GeSi3 (space group R3m), +1.6% biaxial strain in the (0001) plane, other dimensions held | r²SCAN | mean nearest-neighbor separation: 2.385 Å | minimum first-shell distance around Si: 2.362 Å | longest center-to-vertex distance in the Si coordination polyhedron: 2.417 Å
MgSiO3 post-perovskite, +2% uniaxial strain along [010], other dimensions held | r²SCAN | mean nearest-neighbor separation: 1.851 Å | minimum first-shell distance around Mg: 2.040 Å | longest center-to-vertex distance in the Mg coordination polyhedron: 2.292 Å
Mg2ScTaO6 (space group R3), +1.5% biaxial strain in the (0001) plane, other dimensions held | r²SCAN | mean nearest-neighbor separation: 2.013 Å | minimum first-shell distance around Ta: 1.944 Å | longest center-to-vertex distance in the Ta coordination polyhedron: 2.076 Å
Ag2CdSnSTe3 (space group Cm), -3% uniaxial strain along [010], other dimensions held | r²SCAN | mean nearest-neighbor separation: 2.596 Å | minimum first-shell distance around S: 2.454 Å | longest center-to-vertex distance in the S coordination polyhedron: 2.583 Å